First-principles data

At the rev-vdW-DF2 level, a (11-20)-oriented trigonal HfTa₃C₂As₂ surface in P3m1, #156 (5.0-Å-thick slab) shows a DOS within ~0.2 eV of EF of 0.534 states/eV per atom.

At the HSE06 level, a (110) thin film of TiNb (about 14 Å thick, with zinc in place of the outermost niobium) shows a DOS within ~0.2 eV of EF of 1.125 states/eV per atom.

At the LDA level, orthorhombic Ru₂PtAl₃ in Cmmm, #65 shows a DOS within ~0.2 eV of EF of 0.283 states/eV per atom.

At the vdW-DF level, a (10-10)-oriented rhombohedral Ta₆Nb surface in R-3, #148 (10.6-Å-thick slab) shows a DOS within ~0.2 eV of EF of 1.266 states/eV per atom.

At the PBEsol level, a (110)-oriented tetragonal MgRuGa surface in I4mm, #107 (6.7-Å-thick slab) shows a DOS within ~0.2 eV of EF of 0.679 states/eV per atom.

According to HSE12s, the (101) surface of Sc2Cu2Sn in P4/mbm (9.3 Å film) has a DOS within ~0.2 eV of EF of 0.488 states/eV per atom.

At the PBEsol level, a (100)-oriented tetragonal Sr₂CuO₂ClBr surface in I4mm, #107 (7.9-Å-thick slab) shows a DOS within ~0.2 eV of EF of 0.430 states/eV per atom.

At the r2SCAN+SOC level, tetragonal Pt₄ZnAl₃ in I4/mmm, #139 shows a DOS within ~0.2 eV of EF of 0.344 states/eV per atom.

According to LDA, orthorhombic Sc₃Cu in Immm, #71 has a DOS within ~0.2 eV of EF of 1.262 states/eV per atom and an average Fermi velocity of 2.002 10⁵ m/s.

At the SOGGA level, a (110)-oriented cubic Rh₂NiGe surface in Fm-3m, #225 (6.2-Å-thick slab) shows a DOS within ~0.2 eV of EF of 1.176 states/eV per atom, a spin polarization near the Fermi level of -36.33 % and a max. atomic spin moment ms of 0.726 μB.

At the PBEsol level, a (001)-oriented orthorhombic TiCo surface in Cmcm, #63 (6.0-Å-thick slab) shows a DOS within ~0.2 eV of EF of 0.965 states/eV per atom.

At the optB86b-vdW level, hexagonal CaScB₄ in P6/mmm, #191 shows a DOS within ~0.2 eV of EF of 0.226 states/eV per atom.

At the r²SCAN level, a (10-10)-oriented trigonal La₃In₂Ge surface in P-3m1, #164 (4.7-Å-thick slab) shows a DOS within ~0.2 eV of EF of 1.050 states/eV per atom.

At the PBEsol level, a (101)-oriented tetragonal dimanganese boride surface in I4/mcm, #140 (6.3-Å-thick slab) (remark: doubtful) shows a DOS within ~0.2 eV of EF of 1.286 states/eV per atom.

At the PBEsol level, tetragonal ZrTi₃Ge₂ in I4mm, #107 shows a DOS within ~0.2 eV of EF of 0.925 states/eV per atom, a Voigt–Reuss–Hill shear modulus of 62.75 GPa, a Hill-averaged Young's modulus of 163.0 GPa, an elastic stiffness constant C11 of 176.9 GPa, an elastic stiffness constant C12 of 131.2 GPa and an elastic stiffness constant C13 of 80.27 GPa.

According to r2SCAN+SOC, a (110)-oriented tetragonal scandium monotelluride surface in P4/nmm, #129 (5.6-Å-thick slab) has a DOS within ~0.2 eV of EF of 0.655 states/eV per atom.

At the r²SCAN level, a (110)-oriented monoclinic La₄RuAu surface in C2/c, #15 (13.9-Å-thick slab) shows a DOS within ~0.2 eV of EF of 0.979 states/eV per atom.

According to GAM, a (110)-oriented cubic PdNiZnIn surface in F-43m, #216 (4.3-Å-thick slab) has a DOS within ~0.2 eV of EF of 0.535 states/eV per atom.

At the r2SCAN+SOC level, a (100)-oriented monoclinic Au₆Ag₂In surface in C2/m, #12 (8.7-Å-thick slab) shows a DOS within ~0.2 eV of EF of 0.297 states/eV per atom.

At the r²SCAN level, a (100)-oriented tetragonal Mg₄ScSe₅ surface in I4/mmm, #139 (3.8-Å-thick slab) shows a DOS within ~0.2 eV of EF of 0.643 states/eV per atom.

According to HSE06, tetragonal La₄CoBi₂ in I4/mmm, #139 has a DOS within ~0.2 eV of EF of 0.628 states/eV per atom.

At the HSEsol level, a (110)-oriented tetragonal Co₂Pd₂Ni surface in I4mm, #107 (7.4-Å-thick slab) shows a DOS within ~0.2 eV of EF of 0.186 states/eV per atom, a spin polarization near the Fermi level of -8.50 % and a max. atomic spin moment ms of 2.311 μB.

According to r2SCAN+SOC, tetragonal BaAg₂Bi₂ in P4/nmm, #129 has a DOS within ~0.2 eV of EF of 0.303 states/eV per atom.

According to PBEsol, a (10-10)-oriented hexagonal La₃IrPd₂Sn₃ surface in P-62m, #189 (19.6-Å-thick slab) has a DOS within ~0.2 eV of EF of 0.490 states/eV per atom.